Relaxed structures from a DFT study of CH3CH2O adsorbed on Ru(0001) precovered with 0.6 cymene per nm²

They can include metastable forms and reference structures, such as a clean host or a free molecule. Learned potentials proposed many of the starting structures, and made any amorphous part.

A slab (C12H19ORu100), relaxed in rev-vdW-DF2 with the first 50 atoms held:
132
Lattice="13.5531 0 0 -6.7765 11.7373 0 0 0 25" pbc="T T F"
Ru 0 1.565 6
Ru 2.711 1.565 6
Ru 5.421 1.565 6
Ru 8.132 1.565 6
Ru 10.842 1.565 6
Ru -1.355 3.912 6
Ru 1.355 3.912 6
Ru 4.066 3.912 6
Ru 6.777 3.912 6
Ru 9.487 3.912 6
Ru -2.711 6.26 6
Ru 0 6.26 6
Ru 2.711 6.26 6
Ru 5.421 6.26 6
Ru 8.132 6.26 6
Ru -4.066 8.607 6
Ru -1.355 8.607 6
Ru 1.355 8.607 6
Ru 4.066 8.607 6
Ru 6.776 8.607 6
Ru -5.421 10.955 6
Ru -2.711 10.955 6
Ru 0 10.955 6
Ru 2.711 10.955 6
Ru 5.421 10.955 6
Ru 1.355 0.782 8.138
Ru 4.066 0.782 8.138
Ru 6.777 0.782 8.138
Ru 9.487 0.782 8.138
Ru 12.198 0.782 8.138
Ru 0 3.13 8.138
Ru 2.711 3.13 8.138
Ru 5.421 3.13 8.138
Ru 8.132 3.13 8.138
Ru 10.843 3.13 8.138
Ru -1.355 5.477 8.138
Ru 1.355 5.477 8.138
Ru 4.066 5.477 8.138
Ru 6.777 5.477 8.138
Ru 9.487 5.477 8.138
Ru -2.711 7.825 8.138
Ru 0 7.825 8.138
Ru 2.711 7.825 8.138
Ru 5.421 7.825 8.138
Ru 8.132 7.825 8.138
Ru -4.066 10.172 8.138
Ru -1.355 10.172 8.138
Ru 1.355 10.172 8.138
Ru 4.066 10.172 8.138
Ru 6.777 10.172 8.138
Ru 0.002 6.259 10.239
Ru -0.002 1.558 10.272
Ru 2.712 1.568 10.277
Ru 5.423 1.567 10.252
Ru 8.125 1.566 10.282
Ru 10.842 1.561 10.279
Ru -1.362 3.915 10.282
Ru 1.362 3.917 10.293
Ru 4.071 3.905 10.274
Ru 6.777 3.907 10.279
Ru 9.482 3.907 10.279
Ru 2.714 6.249 10.289
Ru -2.712 6.251 10.282
Ru 5.418 6.26 10.27
Ru 8.133 6.263 10.277
Ru -4.073 8.611 10.272
Ru -1.347 8.605 10.291
Ru 1.349 8.61 10.282
Ru 4.073 8.611 10.271
Ru 6.773 8.609 10.269
Ru -5.423 10.953 10.265
Ru -2.71 10.954 10.278
Ru 0.001 10.954 10.273
Ru 2.708 10.952 10.268
Ru 5.421 10.953 10.273
Ru 1.322 0.773 12.332
Ru 9.518 0.77 12.332
Ru 12.195 0.784 12.342
Ru 0.003 3.075 12.33
Ru 10.838 3.128 12.34
Ru 4.048 5.511 12.339
Ru 6.786 5.525 12.331
Ru 9.498 5.477 12.336
Ru -2.767 7.843 12.324
Ru 5.415 7.834 12.336
Ru 8.142 7.83 12.338
Ru 2.757 7.856 12.33
Ru -1.351 10.119 12.346
Ru 1.389 10.148 12.333
Ru -4.095 10.153 12.33
Ru 4.059 10.176 12.343
Ru 6.78 10.169 12.337
Ru 4.05 0.764 12.356
Ru 6.799 0.764 12.388
Ru 8.17 3.147 12.351
Ru 2.668 3.15 12.355
Ru 5.442 3.182 12.441
Ru -1.37 5.468 12.369
Ru 1.372 5.465 12.373
Ru 0.007 7.827 12.366
O -0.008 6.248 13.828
C 4.148 2.349 14.373
C 4.25 0.904 14.503
C 6.581 2.578 14.458
H 6.908 5.509 14.542
C 5.561 0.306 14.613
C 6.723 1.131 14.554
H 3.159 2.781 14.617
C 5.293 3.218 14.581
H -1.675 9.889 14.568
H 7.472 3.164 14.732
H 4.351 5.136 14.739
H 3.404 0.368 14.945
H 7.659 0.741 14.965
H -0.061 10.318 15.233
C -1.105 10.649 15.162
C 5.084 4.531 15.33
C -0.023 6.232 15.273
C 6.351 5.359 15.497
H 2.125 6.329 15.485
H 1.318 7.917 15.486
H -0.112 5.176 15.579
H -0.934 6.769 15.587
C 1.231 6.873 15.826
H 6.112 6.365 15.87
H 7.058 4.884 16.196
H -1.57 10.611 16.165
H 3.481 3.763 16.628
C 4.454 4.267 16.71
H 1.206 6.859 16.927
H 4.302 5.216 17.246
H 5.118 3.633 17.319

A slab (C12H19ORu100), relaxed in rev-vdW-DF2 with the first 50 atoms held:
132
Lattice="13.5531 0 0 -6.7765 11.7373 0 0 0 25" pbc="T T F"
Ru 0 1.565 6
Ru 2.711 1.565 6
Ru 5.421 1.565 6
Ru 8.132 1.565 6
Ru 10.842 1.565 6
Ru -1.355 3.912 6
Ru 1.355 3.912 6
Ru 4.066 3.912 6
Ru 6.777 3.912 6
Ru 9.487 3.912 6
Ru -2.711 6.26 6
Ru 0 6.26 6
Ru 2.711 6.26 6
Ru 5.421 6.26 6
Ru 8.132 6.26 6
Ru -4.066 8.607 6
Ru -1.355 8.607 6
Ru 1.355 8.607 6
Ru 4.066 8.607 6
Ru 6.776 8.607 6
Ru -5.421 10.955 6
Ru -2.711 10.955 6
Ru 0 10.955 6
Ru 2.711 10.955 6
Ru 5.421 10.955 6
Ru 1.355 0.782 8.138
Ru 4.066 0.782 8.138
Ru 6.777 0.782 8.138
Ru 9.487 0.782 8.138
Ru 12.198 0.782 8.138
Ru 0 3.13 8.138
Ru 2.711 3.13 8.138
Ru 5.421 3.13 8.138
Ru 8.132 3.13 8.138
Ru 10.843 3.13 8.138
Ru -1.355 5.477 8.138
Ru 1.355 5.477 8.138
Ru 4.066 5.477 8.138
Ru 6.777 5.477 8.138
Ru 9.487 5.477 8.138
Ru -2.711 7.825 8.138
Ru 0 7.825 8.138
Ru 2.711 7.825 8.138
Ru 5.421 7.825 8.138
Ru 8.132 7.825 8.138
Ru -4.066 10.172 8.138
Ru -1.355 10.172 8.138
Ru 1.355 10.172 8.138
Ru 4.066 10.172 8.138
Ru 6.777 10.172 8.138
Ru 9.484 3.914 10.249
Ru 1.353 8.608 10.239
Ru 0 1.565 10.264
Ru 2.709 1.561 10.272
Ru 5.417 1.568 10.271
Ru 8.136 1.571 10.273
Ru 10.84 1.565 10.278
Ru -1.357 3.915 10.278
Ru 1.353 3.904 10.275
Ru 4.065 3.912 10.274
Ru 6.775 3.91 10.28
Ru -2.713 6.254 10.272
Ru -0.008 6.266 10.291
Ru 2.717 6.263 10.283
Ru 5.421 6.26 10.281
Ru 8.133 6.262 10.281
Ru -4.071 8.609 10.27
Ru -1.356 8.601 10.284
Ru 4.066 8.6 10.283
Ru 6.777 8.608 10.274
Ru -5.419 10.957 10.272
Ru -2.717 10.959 10.27
Ru 0.005 10.959 10.285
Ru 2.701 10.958 10.292
Ru 5.427 10.961 10.275
Ru 1.36 0.78 12.336
Ru 4.072 0.783 12.343
Ru 6.755 0.755 12.334
Ru 12.225 0.753 12.332
Ru 0.038 3.122 12.332
Ru 2.716 3.135 12.344
Ru 5.379 3.102 12.328
Ru 1.357 5.421 12.33
Ru 4.044 5.482 12.336
Ru 5.409 7.841 12.336
Ru -2.698 7.857 12.333
Ru 8.134 7.873 12.329
Ru -4.064 10.166 12.343
Ru -1.404 10.199 12.33
Ru 4.118 10.199 12.329
Ru 6.776 10.164 12.344
Ru 9.486 0.732 12.354
Ru 8.101 3.108 12.367
Ru 10.88 3.107 12.401
Ru -1.312 5.505 12.354
Ru 6.738 5.498 12.37
Ru 9.489 5.511 12.367
Ru -0.026 7.814 12.377
Ru 2.731 7.811 12.369
Ru 1.35 10.201 12.376
O 1.351 8.603 13.813
H 6.332 5.719 14.187
C 9.566 2.457 14.414
C 10.76 4.588 14.417
C 8.296 3.149 14.527
C 10.828 3.149 14.546
C 9.507 5.311 14.524
C 8.258 4.589 14.595
H 9.559 1.389 14.69
H -1.885 5.15 14.693
H 7.463 2.576 14.933
H 9.56 6.319 14.935
H -0.623 2.988 15.047
H 12.054 1.437 15.055
H 5.656 3.554 15.136
C 6.994 5.297 15.055
C 11.967 2.51 15.297
H 7.803 7.329 15.275
C 1.343 8.587 15.26
H 3.491 8.735 15.455
H 2.64 10.302 15.472
H 1.281 7.528 15.563
H 0.423 9.106 15.577
C 5.997 4.385 15.775
C 2.586 9.254 15.806
C 7.259 6.573 15.862
H 5.102 4.963 16.046
H 6.3 7.025 16.154
H 11.808 2.606 16.388
H 6.44 3.971 16.695
H 7.832 6.345 16.775
H 2.568 9.234 16.906

A slab (C12H19ORu100), relaxed in rev-vdW-DF2 with the first 50 atoms held:
132
Lattice="13.5531 0 0 -6.7765 11.7373 0 0 0 25" pbc="T T F"
Ru 0 1.565 6
Ru 2.711 1.565 6
Ru 5.421 1.565 6
Ru 8.132 1.565 6
Ru 10.842 1.565 6
Ru -1.355 3.912 6
Ru 1.355 3.912 6
Ru 4.066 3.912 6
Ru 6.777 3.912 6
Ru 9.487 3.912 6
Ru -2.711 6.26 6
Ru 0 6.26 6
Ru 2.711 6.26 6
Ru 5.421 6.26 6
Ru 8.132 6.26 6
Ru -4.066 8.607 6
Ru -1.355 8.607 6
Ru 1.355 8.607 6
Ru 4.066 8.607 6
Ru 6.776 8.607 6
Ru -5.421 10.955 6
Ru -2.711 10.955 6
Ru 0 10.955 6
Ru 2.711 10.955 6
Ru 5.421 10.955 6
Ru 1.355 0.782 8.138
Ru 4.066 0.782 8.138
Ru 6.777 0.782 8.138
Ru 9.487 0.782 8.138
Ru 12.198 0.782 8.138
Ru 0 3.13 8.138
Ru 2.711 3.13 8.138
Ru 5.421 3.13 8.138
Ru 8.132 3.13 8.138
Ru 10.843 3.13 8.138
Ru -1.355 5.477 8.138
Ru 1.355 5.477 8.138
Ru 4.066 5.477 8.138
Ru 6.777 5.477 8.138
Ru 9.487 5.477 8.138
Ru -2.711 7.825 8.138
Ru 0 7.825 8.138
Ru 2.711 7.825 8.138
Ru 5.421 7.825 8.138
Ru 8.132 7.825 8.138
Ru -4.066 10.172 8.138
Ru -1.355 10.172 8.138
Ru 1.355 10.172 8.138
Ru 4.066 10.172 8.138
Ru 6.777 10.172 8.138
Ru -2.709 6.258 10.242
Ru 5.419 6.261 10.25
Ru -0.002 1.566 10.276
Ru 2.709 1.565 10.277
Ru 5.419 1.567 10.285
Ru 8.133 1.57 10.28
Ru 10.844 1.565 10.271
Ru -1.348 3.912 10.277
Ru 1.356 3.914 10.264
Ru 4.07 3.912 10.276
Ru 6.77 3.911 10.274
Ru 9.48 3.917 10.274
Ru 0.003 6.252 10.276
Ru 2.711 6.258 10.281
Ru 8.134 6.255 10.288
Ru -4.061 8.615 10.294
Ru -1.365 8.613 10.282
Ru 1.355 8.614 10.28
Ru 4.067 8.612 10.279
Ru 6.774 8.606 10.276
Ru -5.422 10.957 10.278
Ru -2.713 10.962 10.27
Ru 0.001 10.959 10.278
Ru 2.711 10.958 10.27
Ru 5.416 10.957 10.267
Ru 1.351 0.781 12.339
Ru 4.062 0.791 12.343
Ru 6.784 0.788 12.338
Ru 9.486 0.784 12.345
Ru 12.2 0.788 12.344
Ru 0.005 3.135 12.34
Ru 2.68 3.102 12.333
Ru 8.161 3.105 12.335
Ru 10.844 3.081 12.328
Ru 1.318 5.45 12.329
Ru 9.526 5.469 12.349
Ru 0.017 7.851 12.321
Ru 8.131 7.871 12.34
Ru -4.068 10.173 12.343
Ru -1.356 10.175 12.339
Ru 1.338 10.195 12.336
Ru 4.07 10.223 12.327
Ru 6.788 10.207 12.334
Ru 5.412 3.079 12.358
Ru -1.337 5.481 12.362
Ru 4.03 5.453 12.368
Ru 6.813 5.456 12.404
Ru -2.704 7.829 12.363
Ru 2.671 7.85 12.368
Ru 5.421 7.861 12.365
O -2.63 6.297 13.867
H 2.281 8.128 14.188
C 5.38 4.781 14.396
C 6.686 6.849 14.431
C 6.677 5.41 14.546
C 4.149 5.533 14.525
C 5.467 7.633 14.529
C 4.186 6.975 14.601
H 5.323 3.712 14.669
H 7.615 7.367 14.72
H 3.289 5 14.929
H 5.569 8.637 14.94
H 7.79 3.621 15.045
H 8.739 5.123 15.117
C 2.956 7.74 15.061
H 1.555 6.058 15.244
H 3.841 9.748 15.164
C 7.75 4.691 15.319
C -2.408 6.398 15.29
H -1.016 4.752 15.402
H -1.641 7.178 15.44
H 10.842 4.283 15.677
H -3.35 6.753 15.744
C 1.956 6.887 15.849
C 3.274 9.045 15.796
C -1.964 5.07 15.864
H 1.101 7.513 16.144
H 2.336 9.549 16.069
H 7.552 4.758 16.405
H 3.849 8.847 16.715
H 2.421 6.476 16.759
H -1.817 5.162 16.951

A slab (C12H19ORu100), relaxed in rev-vdW-DF2 with the first 50 atoms held:
132
Lattice="13.5531 0 0 -6.7765 11.7373 0 0 0 25" pbc="T T F"
Ru 0 1.565 6
Ru 2.711 1.565 6
Ru 5.421 1.565 6
Ru 8.132 1.565 6
Ru 10.842 1.565 6
Ru -1.355 3.912 6
Ru 1.355 3.912 6
Ru 4.066 3.912 6
Ru 6.777 3.912 6
Ru 9.487 3.912 6
Ru -2.711 6.26 6
Ru 0 6.26 6
Ru 2.711 6.26 6
Ru 5.421 6.26 6
Ru 8.132 6.26 6
Ru -4.066 8.607 6
Ru -1.355 8.607 6
Ru 1.355 8.607 6
Ru 4.066 8.607 6
Ru 6.776 8.607 6
Ru -5.421 10.955 6
Ru -2.711 10.955 6
Ru 0 10.955 6
Ru 2.711 10.955 6
Ru 5.421 10.955 6
Ru 1.355 0.782 8.138
Ru 4.066 0.782 8.138
Ru 6.777 0.782 8.138
Ru 9.487 0.782 8.138
Ru 12.198 0.782 8.138
Ru 0 3.13 8.138
Ru 2.711 3.13 8.138
Ru 5.421 3.13 8.138
Ru 8.132 3.13 8.138
Ru 10.843 3.13 8.138
Ru -1.355 5.477 8.138
Ru 1.355 5.477 8.138
Ru 4.066 5.477 8.138
Ru 6.777 5.477 8.138
Ru 9.487 5.477 8.138
Ru -2.711 7.825 8.138
Ru 0 7.825 8.138
Ru 2.711 7.825 8.138
Ru 5.421 7.825 8.138
Ru 8.132 7.825 8.138
Ru -4.066 10.172 8.138
Ru -1.355 10.172 8.138
Ru 1.355 10.172 8.138
Ru 4.066 10.172 8.138
Ru 6.777 10.172 8.138
Ru 5.419 1.566 10.249
Ru 0.001 6.262 10.24
Ru -0.001 1.561 10.27
Ru 2.707 1.563 10.28
Ru 8.129 1.568 10.276
Ru 10.841 1.562 10.28
Ru -1.364 3.915 10.282
Ru 1.356 3.922 10.296
Ru 4.071 3.914 10.275
Ru 6.777 3.908 10.276
Ru 9.482 3.91 10.281
Ru -2.713 6.254 10.281
Ru 2.711 6.252 10.282
Ru 5.416 6.261 10.27
Ru 8.129 6.262 10.277
Ru -4.073 8.611 10.273
Ru -1.35 8.613 10.292
Ru 1.348 8.614 10.284
Ru 4.072 8.611 10.27
Ru 6.775 8.609 10.274
Ru -5.426 10.958 10.268
Ru -2.708 10.959 10.28
Ru -0.002 10.961 10.272
Ru 2.71 10.955 10.266
Ru 5.421 10.951 10.271
Ru 1.317 0.765 12.333
Ru 9.531 0.769 12.328
Ru 12.197 0.785 12.342
Ru -0.021 3.078 12.326
Ru 10.843 3.129 12.34
Ru 4.064 5.516 12.333
Ru 6.781 5.516 12.33
Ru 9.482 5.473 12.339
Ru 2.761 7.848 12.331
Ru 5.418 7.817 12.344
Ru 8.134 7.82 12.342
Ru -2.76 7.858 12.327
Ru -4.089 10.147 12.334
Ru 1.384 10.139 12.329
Ru 4.065 10.172 12.34
Ru 6.777 10.172 12.338
Ru 4.037 0.763 12.368
Ru 6.822 0.758 12.414
Ru 8.172 3.15 12.357
Ru 2.672 3.156 12.359
Ru 5.424 3.161 12.364
Ru -1.371 5.471 12.366
Ru 1.355 5.49 12.366
Ru -0.003 7.845 12.372
Ru -1.347 10.128 12.355
O -0.032 6.274 13.834
H 2.381 3.38 14.245
C 5.565 0.075 14.416
C 6.744 2.214 14.403
C 4.289 0.759 14.536
C 5.483 2.929 14.52
C 6.82 0.778 14.554
C 4.245 2.193 14.619
H 7.65 2.786 14.675
H -1.211 10.743 14.689
H 3.463 0.176 14.942
H 5.535 3.935 14.937
H 8.927 0.64 15.039
H 1.295 10.816 15.037
H 1.636 1.16 15.082
C 2.985 2.893 15.106
C 7.971 0.148 15.291
C -0.092 6.308 15.277
H 3.793 4.91 15.441
H -1.108 6.642 15.547
H 1.97 6.927 15.499
H 0.794 8.265 15.486
H 0.039 5.269 15.625
C 1.966 1.963 15.763
C 0.967 7.234 15.832
H 1.067 2.534 16.035
C 3.281 4.107 15.995
H 7.82 0.231 16.384
H 2.336 4.523 16.372
H 2.381 1.507 16.677
H 3.9 3.818 16.858
H 0.939 7.221 16.933
